According to DFT (PBE), ZrTi6N7 (#166) (+0.75% [1-100] uniaxial strain) has a density of states within about 0.4 eV of the Fermi energy of 0.421 states/eV per atom, a strain energy per atom of 0.658 meV atom⁻¹ and an axial stress under uniaxial loading (tensile positive) of 2.965 GPa.

According to PET-OMat-S (machine-learned potential), NaCoZr2F11 (#12) (+2% [010] uniaxial strain) has a strain energy per atom of 2.125 meV atom⁻¹ and an axial stress under uniaxial loading (tensile positive) of 2.257 GPa.

According to DFT (PBE), Co3Ni2Si10 (R-3m) (-0.8% biaxial strain in the (11-20) plane) has a density of states within about 0.4 eV of the Fermi energy of 0.243 states/eV per atom, a strain energy per atom of 1.647 meV atom⁻¹ and a mean in-plane stress σ_∥ (positive = tensile) of -2.545 GPa.

According to r2SCAN meta-GGA, CoAgAl2 (#123) (-1% [001] uniaxial strain) has a lowest zone-centre optic mode frequency (negative when imaginary) of 94.69 cm-1.

According to DFT (PBEsol), InBGaAl2P5 (R3m) has a computed minimum vertical band gap of 0.161 eV.

According to HSE06@PBE, CdZnPt2F12 (#2) has a computed minimum vertical band gap of 4.070 eV.

According to r2SCAN meta-GGA, TaSbO5 (#38) (remark: doubtful: it includes the strain energy of another functional's geometry) has a formation energy per atom of -2.26 eV atom⁻¹.

At the AM05 level, YAlN2 (P3m1) shows a volume per atom of 14.1 Å^3/atom.

According to DFT-LDA, RbFeMo2O8 (#164) (-3% [1-100] uniaxial strain) has a computed E_gap of 0.00 eV.

According to MACE-MPA-0 (machine-learned potential), SnSiO4 (C2221) (-2% biaxial strain in the (001) plane) has a volume per atom of 17.4 Å^3/atom.

According to rVV10, CuSe (Pmmn) (on the lattice of CuTe) has a density of states within about 0.2 eV of the Fermi energy of 0.656 states/eV per atom and a ⟨v_F⟩ of 4.216 10⁵ m/s.

According to DFT (PBE), Ni4Cu3In7 (#156) (P = 10 GPa) (remark: doubtful) has a computed E_gap of 0.00 eV.

According to DFT-LDA, ordered CdSe0.5Te0.5 (#5) (remark: doubtful: it includes the strain energy of another functional's geometry) has a formation energy per atom of -0.42 eV atom⁻¹.

At the DFT (PBE) level, TaMn2 (P63/mmc) shows a density of states within about 0.4 eV of the Fermi energy of 1.411 states/eV per atom.

According to vdW-DF-cx, Cd3Sn2MgSe6 (#99) (remark: doubtful: it includes the strain energy of another functional's geometry) has a formation energy per atom of -0.33 eV atom⁻¹.

According to r2SCAN meta-GGA, InGaAl2S5O (#1) ((001) in-plane biaxial strain of -3%) has a hole effective mass (harmonic mean over directions) of 1.029 m₀.

According to DFT (PBE), ordered W0.5Mo0.5N (#164) has a density of states within about 0.2 eV of the Fermi energy of 0.455 states/eV per atom and a ⟨v_F⟩ of 7.121 10⁵ m/s.

According to DFT (PBEsol), TiSiO4 (Cmmm) (+3% uniaxial strain along [001]) has a strain energy per atom of 10.54 meV atom⁻¹ and an axial stress under uniaxial loading (tensile positive) of 12.38 GPa.

According to DFT (PBEsol), Ta2Nb2CN3 (#139) ((001) in-plane biaxial strain of +1.5%) has a density of states within about 0.2 eV of the Fermi energy of 0.458 states/eV per atom, a strain energy per atom of 11.57 meV atom⁻¹ and a mean in-plane stress σ_∥ (positive = tensile) of 11.44 GPa.

According to DFT (PBEsol), CoCuSn2 (#187) has a volume per atom of 17.3 Å^3/atom.

According to DFT (PBE), SnSiGe8C2 (#8) ((010) in-plane biaxial strain of -0.8%) has a density of states within about 0.4 eV of the Fermi energy of 0.095 states/eV per atom.

According to r2SCAN meta-GGA, Ag3VO4 (C2/c) (+3% biaxial strain in the (001) plane) has a largest O–ligand distance in the first coordination shell of 1.754 angstrom and an ε_zz (z normal to the (001) plane) of -2.969 %.

At the CHGNet 0.3.0 (machine-learned potential) level, ordered Ge0.375Si0.625 (#35) shows a lowest zone-centre optic mode frequency (negative when imaginary) of 76.50 cm-1.

At the SevenNet-0 (machine-learned potential) level, GeHf2O6 (C222) (at 0.5 GPa) shows a volume per atom of 22.1 Å^3/atom.